First-principles data

1. loss of one H from AlH2(N(CH3)3)* to form AlH(N(CH3)3)* and H* on Al-terminated RuAl(100): r2SCAN+rVV10//rev-vdW-DF2 (remark: the same calculation in rev-vdW-DF2 missed its lab check) energy barrier for the surface reaction from the adsorbed initial state 1.24 eV
2. *SiH2OCH(CH2N(CH3)2)(CH3) → *dmap + *SiH2 step on copper (111), dmap: 1-dimethylamino-2-propoxide: optB88-vdW//rev-vdW-DF2 (remark: the same calculation in rev-vdW-DF2 missed its lab check) energy barrier for the surface reaction from the adsorbed initial state 1.16 eV
3. dissociation of adsorbed (CH3)3CNH2 into adsorbed CH3C(CH2)(CH3)NH2 and H on F-precovered Ir(111) (11.6 F atoms per nm²), lateral cell area: 1.03 nm²: RPBE//rev-vdW-DF2 energy barrier for the surface reaction from the adsorbed initial state 0.60 eV, change in transition-state energy from the clean surface, with both energies relative to the gas -1.33 eV
4. loss of one Cl atom from adsorbed BHCl to the Rh(211) surface, leaving BH* and Cl*: optB88-vdW//rev-vdW-DF2 (remark: the same calculation in rev-vdW-DF2 missed its lab check) energy barrier for the surface reaction from the adsorbed initial state 0.20 eV
5. loss of one H from AlH2(N(CH3)2)* to form AlH(N(CH3)2)* and H* on Al-terminated Al3Ti(110): RPBE//rev-vdW-DF2 energy barrier for the surface reaction from the adsorbed initial state 0.40 eV, apparent activation energy relative to the gas-phase reactant -1.01 eV
6. elementary step MoO(OH)Br2* → MoOBr2* + OH* over the Si termination of hexagonal MoSi2(10-11): RPBE//rev-vdW-DF2 energy barrier for the surface reaction from the adsorbed initial state 0.29 eV
7. *Mo(OH) → *Mo + *OH on Mo(110): RPBE//rev-vdW-DF2 energy barrier for the surface reaction from the adsorbed initial state 0.31 eV
8. TiSi(210) surface reaction SiI3N(CH3)2* → SiI2N(CH3)2* + I* (Si-terminated slab, cell edges b < c < a): r2SCAN+rVV10//rev-vdW-DF2 (remark: the same calculation in rev-vdW-DF2 missed its lab check) energy barrier for the surface reaction from the adsorbed initial state 0.18 eV, apparent activation energy relative to the gas-phase reactant -1.15 eV
9. c-[C(C)CCHCHCH]* → CCHCHCHCC* on Ru(0001): rev-vdW-DF2 (remark: this method missed its lab check) energy barrier for the surface reaction from the adsorbed initial state 0.79 eV
10. CH2CH(a) → CH2(a) + CH(a) at the Si-terminated Mo3Si(110) surface: RPBE//rev-vdW-DF2 energy barrier for the surface reaction from the adsorbed initial state 1.26 eV
11. scission of SiF2I* into SiFI* and F* on Si-terminated MnP-type RhSi(011) (cell axes ordered b < a < c): rev-vdW-DF2 (remark: this method missed its lab check) energy barrier for the surface reaction from the adsorbed initial state 0.23 eV
12. surface step cyclo[C(CH2CH3)(SiI)CHCHCHCH]* → cyclo[C(CH2CH3)(Si)CHCHCHCH]* + I* on the Ru/Si-terminated CsCl-type RuSi(110) surface: optB88-vdW//rev-vdW-DF2 (remark: the same calculation in rev-vdW-DF2 missed its lab check; close to its periodic image, so may depend on the cell's size; DFT didn't follow the whole path) energy barrier for the surface reaction from the adsorbed initial state 0.26 eV
13. *Ni(NO) → *Ni + *NO on Ni(111): rev-vdW-DF2 (remark: this method missed its lab check; a ligand is bound by another atom than usual) energy barrier for the surface reaction from the adsorbed initial state 0.19 eV
14. reaction AlCl* → Al* + Cl* on Al-terminated θ-CuAl2(001): RPBE//rev-vdW-DF2 energy barrier for the surface reaction from the adsorbed initial state 0.10 eV, apparent activation energy relative to the gas-phase reactant -1.23 eV
15. Al(N(CH3)2)3Cl* → Al(N(CH3)2)2Cl* + N(CH3)2* on the Al/Ni-terminated NiAl(110) surface: rev-vdW-DF2 (remark: this method missed its lab check) energy barrier for the surface reaction from the adsorbed initial state 0.19 eV
16. the reaction Ta(N(CH3)2)2* → Ta(CH3NCH2)(N(CH3)2)* + H* on Al-terminated Al3Ta(110): rev-vdW-DF2 (remark: this method missed its lab check; the barrier may be too low, as DFT didn't follow the whole path) energy barrier for the surface reaction from the adsorbed initial state 0.28 eV
17. reaction TiCl4(a) → TiCl3(a) + Cl(a) on Al-terminated γ-TiAl(110): RPBE//rev-vdW-DF2 energy barrier for the surface reaction from the adsorbed initial state 0.47 eV, apparent activation energy relative to the gas-phase reactant -0.81 eV
18. dissociation of adsorbed SiH3OC(CH3)(CHC(CH3)(O)) into adsorbed acetylacetonate (acac) and adsorbed SiH3 on the Ni/Si-terminated (111) surface of NiSi, acac: acetylacetonate: r2SCAN+rVV10//rev-vdW-DF2 (remark: the same calculation in rev-vdW-DF2 missed its lab check; a lower, chelated state may have been missed) energy barrier for the surface reaction from the adsorbed initial state 0.25 eV
19. the reaction Pt(CH3)(CO)2* → Pt(CO)2* + CH3* on Si-terminated PtSi(011) (axes b < a < c): RPBE//rev-vdW-DF2 energy barrier for the surface reaction from the adsorbed initial state 0.19 eV
20. reaction tmeda* → CH3N(CH3)CH2CHN(CH3)CH3* + H* on Ni-terminated δ-Ni2Si(100) (axes b < a < c), tmeda: tetramethylethylenediamine: rev-vdW-DF2 (remark: this method missed its lab check) energy barrier for the surface reaction from the adsorbed initial state 1.18 eV, apparent activation energy relative to the gas-phase reactant -1.29 eV
21. Ta(NH2)I3* dissociation to Ta(NH2)I2* + I* over ε-TaN(10-11) with N termination: r2SCAN+rVV10//rev-vdW-DF2 (remark: the same calculation in rev-vdW-DF2 missed its lab check; further bonds break past the saddle) energy barrier for the surface reaction from the adsorbed initial state 0.03 eV
22. loss of one H atom from adsorbed CH3N(CH)CH2CN(CH2)CH3 to the Co(0001) surface, leaving CH3N(CH)CH2CN(CH)CH3* and H*: rev-vdW-DF2 (remark: this method missed its lab check; the program warned about an electronic state) energy barrier for the surface reaction from the adsorbed initial state 0.43 eV
23. reaction CoCp(CO)* → Co(Cp)* + CO* on Al/Co-terminated CoAl(110): rev-vdW-DF2 (remark: this method missed its lab check) energy barrier for the surface reaction from the adsorbed initial state 0.22 eV
24. the reaction AlCl3* → AlCl2* + Cl* on Al/Sc-terminated Al3Sc(111): optB88-vdW//rev-vdW-DF2 (remark: the same calculation in rev-vdW-DF2 missed its lab check) energy barrier for the surface reaction from the adsorbed initial state 0.09 eV, apparent activation energy relative to the gas-phase reactant -1.75 eV
25. loss of one H atom from adsorbed AlH2Cl to the W(110) surface, leaving AlHCl* and H*: r2SCAN+rVV10//rev-vdW-DF2 (remark: the same calculation in rev-vdW-DF2 missed its lab check) energy barrier for the surface reaction from the adsorbed initial state 0.01 eV, apparent activation energy relative to the gas-phase reactant -3.85 eV
26. loss of one Cl atom from adsorbed SiCl2CH2CHCH2 to the surface, forming SiClCH2CHCH2* and Cl*, on Si-terminated CoSi2(111): optB88-vdW//rev-vdW-DF2 (remark: the same calculation in rev-vdW-DF2 missed its lab check) energy barrier for the surface reaction from the adsorbed initial state 0.40 eV
27. reaction Sc(acac)2* → Sc(acac)* + acac* on Sc/Si-terminated ScSi(010) (axes c < a < b), acac: acetylacetonate: RPBE//rev-vdW-DF2 (remark: the program warned about an electronic state; only an estimate, as no saddle converged) energy barrier for the surface reaction from the adsorbed initial state 1.88 eV
28. surface reaction SiH3_ads → SiH2_ads + H_ads on Ti5Si3(0001), Si/Ti termination: rev-vdW-DF2 (remark: this method missed its lab check; the program warned about an electronic state) energy barrier for the surface reaction from the adsorbed initial state 0.56 eV
29. MoOCl2* → MoOCl* + Cl* on the Mo/N-terminated β-Mo2N(001) surface: r2SCAN+rVV10//rev-vdW-DF2 (remark: the same calculation in rev-vdW-DF2 missed its lab check) energy barrier for the surface reaction from the adsorbed initial state 0.02 eV
30. amidinate ligand loss Al(Me-amd)(C2H5)2* → Al(C2H5)2* + Me-amd* on mixed Al/Rh-terminated RhAl(110), Me-amd: N,N'-dimethylacetamidinate: optB88-vdW//rev-vdW-DF2 (remark: the same calculation in rev-vdW-DF2 missed its lab check; only an estimate, as no saddle converged; the top lies below the separated reactants or products) energy barrier for the surface reaction from the adsorbed initial state 0.15 eV, apparent activation energy relative to the gas-phase reactant -1.68 eV
31. CHCHCHC* ⟶ CHCHCH* + C* dissociation on the Si-terminated (111) facet of TiSi2 (C54 phase): r2SCAN+rVV10//rev-vdW-DF2 (remark: the same calculation in rev-vdW-DF2 missed its lab check; the surface itself rearranges; the saddle has no imaginary mode on a rigid slab; the barrier may be too low, as DFT didn't follow the whole path) energy barrier for the surface reaction from the adsorbed initial state 1.48 eV